* Br/Pd(111) with 15.3 Br atoms nm⁻² adsorbed on the originally clean surface, lateral cell area of 0.79 nm²: r2SCAN+rVV10 (remark: a rebuilt layer, which a real surface needn't reach; from a provisional projection; its electronic state is in doubt; r2SCAN+rVV10's magnetism here may be an artefact) mean Br-Pd ICOHP for added Br bonded to 2 Pd -2.16 eV, average Br–Pd ICOBI of added Br atoms coordinated to 2 Pd 0.39